According to ωB97X-D3(BJ), the reactant complex (RC) for YCl3 + CH3CH(CH3)OH → Y(CH3CH(CH3)O)Cl2 + HCl (protolysis, gas phase) (multiplicity = 1) has a d(H–Cl) for the bond formed by the reaction of 3.11 angstrom and a Mayer bond order of the H–Cl bond formed in the reaction of 0.00.

At the RPBE level, an ordered alloy with Ta on 1 of 16 Mo sites in Mo [Im-3m, no. 229] (charge-neutral Mo15Ta cell with Pm-3m symmetry) shows an average lattice constant a (per host unit cell) of 3.185 angstrom.

At the r2SCAN+rVV10 level, Ruddlesden-Popper Sr5Ti4O13 in which La occupies 1 of the Sr sites and Sc occupies 1 of the Ti sites in each 2-formula-unit cell (most stable configuration found, fully relaxed cell, P1 symmetry) (remark: not checked against measurements) shows an average Sr bond length of 2.701 angstrom, a smallest nearest-neighbor distance around Sr of 2.457 angstrom, a Sr-site ECoN of 9.9, a maximum displacement of strontium atoms from their ideal sites of 0.07 angstrom, an average La bond length of 2.645 angstrom and a smallest nearest-neighbor distance around La of 2.413 angstrom.

At the r2SCAN-D4/SMD//B3LYP-D4 level, the oxidation of the Si–Ge bond in Si(OH)3-GeH3 (a cluster model of SiGe) by aqueous H2O2 in the presence of HCl (3 additional explicit water molecules, 1 M preassociated etchant, stepwise oxidation) (remark: this method missed its lab check; the change with temperature is unreliable; ωB97M-V's barriers for Ge and SiGe are far above those from measured etch rates) shows a log10 of the reaction rate per bond in 1/s from the Eyring equation at 80 °C with the preassociated etchant complex at 1 M of 3.8.